First-principles data

formula, symmetry, system, theory, remark, result
Ni5Mo, P-62m, "substitutional vanadium on the molybdenum site, 1 in 6", r²SCAN+SOC, -, D(E) averaged from about 0.4 eV below to about 0.4 eV above EF 1.094 states/eV per atom
CoAu2CuSn4, P2/m, "Cd substituting for Cu, 1 in 4", SevenNet-l3i5 (machine-learned potential), -, ΔE_sub 0.42 eV
Ti2La3N6, -, "(101) slab, about 8 Å thick (on the ordered crystal's own axes), with V for the outermost Ti", hybrid DFT (HSE06), -, calculated band-gap energy 1.54 eV
rock-salt lead selenide, -, "substitutional vanadium on the lead site, 1 in 16", PET-OMat-S (machine-learned potential), -, ΔE_sub 0.93 eV
Pt4Ru, I4/m, "H(i)× center, 30-atom cell, Pt-rich", hybrid DFT (HSE06), doubtful: it includes the strain energy of another functional's geometry, formation enthalpy 0.45 eV
Fe13Ga3, Amm2, -, DFT (PBEsol), -, net magnetization 1.75 μB per atom
Y3Mg2Ca(110) surface, P4/mmm, 5.3 Å film, DFT (PBEsol), -, D(E) averaged from about 0.2 eV below to about 0.2 eV above EF 1.337 states/eV per atom
Ta2W2O11, R-3m, -, r²SCAN+D3(BJ), -, formation energy from the elements -2.64 eV atom⁻¹
GaCaSrSi, Amm2, "Sc(Ca) center, 1 in 7", hybrid DFT (HSE06), -, ΔE_sub 0.13 eV
Fe3PtNi4, P-1, -, hybrid DFT (HSE06), -, D(E) averaged from about 0.4 eV below to about 0.4 eV above EF 0.291 states/eV per atom; spin polarisation in the vicinity of the Fermi level -28.81 %; highest spin moment of any atom 3.381 μB
MgZrSn, -, "(001) film, about 8 Å thick (on the ordered crystal's own axes), with Pb for the outermost Sn", DFT (PBEsol), -, ⟨dNN⟩ 2.901 angstrom; vertical height h between the lowest and highest atoms 5.577 angstrom; distance from a substituted site to the nearest host atom in the film 2.904 angstrom
YbPdZn, Pnma, "(001) surface, 3.9 Å film", N12, "doubtful: the k-mesh, or the interpolation on it, may be too coarse", work function 2.75 eV
LaCu10In, Pmmm, "neutral Cu vacancy (site 2 of 5), 24-atom cell, from the pure elements", PET-OMat-S (machine-learned potential), -, formation enthalpy 1.18 eV
Al7P4As3, C2, -, DFT (r2SCAN), -, lattice parameter a 12.43 angstrom; lattice parameter b 5.558 angstrom; c lattice constant 8.785 angstrom
Ag3AsS4, Pmn21, "(100) surface, 7.7 Å film", r²SCAN+D3(BJ)-ATM, -, calculated band-gap energy 1.85 eV
HfSnGe2O7, C2, -, r²SCAN+D3(BJ), -, calculated max. energy gap near EF 3.315 eV; calculated E_gap (HOMO-LUMO) 3.315 eV